Calculated properties

Crystal; Symmetry; Functional; Magnetization M [μB per atom]
BiF8Rb2Sb; P21; r2SCAN meta-GGA; 0.00
As11Si15; P2/m; r2SCAN meta-GGA; 0.00
I2LaSe4Sr2Y2; R-3m; r2SCAN+rVV10; 0.00
LaNi2P2; I4/mmm; r2SCAN meta-GGA; 0.00
strontium tellurite; C2/c; HSE06 hybrid DFT; 0.00
AgCu2Sc3Se6; P2/m; r2SCAN meta-GGA; 0.00
Fe8NiPd3; P4/mmm; r2SCAN meta-GGA; 2.10
lead monotelluride; P63/mmc; r2SCAN meta-GGA; 0.00
TaVO4; Cmmm; r2SCAN+U; 0.00
NaC6; P6/mmm; r2SCAN+rVV10; 0.00
PbBrF; Pnma; r2SCAN meta-GGA; 0.00
HfPd3Pt6Zr2; P4/mmm; r2SCAN meta-GGA; 0.00
LaPt2O4; I41/a; r2SCAN meta-GGA; 0.00
CeBiNTe2; P4/nmm; r2SCAN meta-GGA; 0.00
Cu3O4Sn; C2/m; r2SCAN+U; 0.00
AlCu4Zn3; Im-3m; r2SCAN meta-GGA; 0.00
BiCdFO2; Pnma; r2SCAN+rVV10; 0.00
CaMn2N2; P-3m1; r2SCAN meta-GGA; 0.00
At2K4Te; I4/mmm; r2SCAN meta-GGA; 0.00
Cl20FGeNb9O9; Cm; r2SCAN meta-GGA; 0.00
titanium digermanide; P6222; r2SCAN meta-GGA; 0.00
willemite-II trisilicon tetranitride; I-43d; r2SCAN meta-GGA; 0.00
BeMgSe2; I-42d; r2SCAN+rVV10; 0.00
Ag2InAlSe4; I-4; r2SCAN meta-GGA; 0.00
Sc4SeSi3; Cmcm; r2SCAN meta-GGA; 0.00
murdochite-type Mg6MnO8; -; HSE06 hybrid DFT; 0.00
Mo3O8Zn2; P63mc; r2SCAN meta-GGA; 0.00
vanadium difluoride; P42/mnm; r2SCAN meta-GGA; 0.00
Ba2Hg2O12TlV3; I41/acd; r2SCAN meta-GGA; 0.00
rock-salt TiN; Fm-3m; r2SCAN meta-GGA; 0.00
CaHMnN; P21/m; r2SCAN meta-GGA; 0.00
B2F2O3Sn; P31m; rev-vdW-DF2; 0.00